compound  case  theory  remark  result
interfacial Pt at coincident Cu(111)/Ru(0001)  1 solute per 0.72 nm², 13:12 surface unit cell match, twist angle 16.1°, Ru strain -2.7% and -2.7%  DFT (r2SCAN)  not checked against measurements; an idealized interface, with no sites tried inside the Ru  segregation energy at the most stable site, relative to a substitutional site in bulk Cu (negative = favorable segregation) 0.04 eV
Ag at the Σ13 (320)[001] STGB in fcc Cu  replacing Cu at the most open boundary site, coverage of one solute atom per 0.69 nm²  DFT (r2SCAN)  this method missed its lab check  segregation energy ΔE$_{seg}$ from a bulk Cu substitutional site (negative if bound) -0.68 eV
In at the Cu(111)/bcc Ta(110) coincidence interface  substituting on the most open Cu site, one solute atom per 0.78 nm², matched at 14:10 surface cells, rotated by 10.2°, Ta strained by 3.1% and -2.7%  DFT (r2SCAN)  not checked against measurements; an idealized interface, with no sites tried inside the Ta  segregation energy ΔE$_{seg}$ from a bulk Cu substitutional site (negative if bound) -0.30 eV
Cl segregant at the Ti-terminated Cu(111)/TiN(111) coincidence interface  interfacial solute density of one atom per 0.66 nm², 4:3 surface cells in coincidence at 30°, TiN side strained by -2.4% and -2.4%  DFT (r2SCAN)  not checked against measurements; an idealized interface, with no sites tried inside the TiN  segregation energy at the most stable site, relative to a substitutional site in bulk Cu (negative = favorable segregation) -1.07 eV